We ran PBEsol on Pd_6 on clean TaC(100) (lowest-energy structure found, unreacted with the surface) (remark: the same calculation in r2SCAN+rVV10 missed its lab check) and found that its Eb = [n E_adatom/slab − E_cluster/slab − (n − 1) E_slab]/n is 0.56 eV, its single-atom removal energy, referenced to an isolated adatom on the surface is 0.78 eV, its excess energy per atom relative to the bulk metal is 0.17 eV, its average energy per atom needed to remove all atoms of the cluster from the surface to vacuum as free atoms is 4.27 eV, its energy to split into supported clusters of 4 and 2 atoms is 0.69 eV and its energy to split into supported clusters of 3 and 3 atoms is 0.97 eV.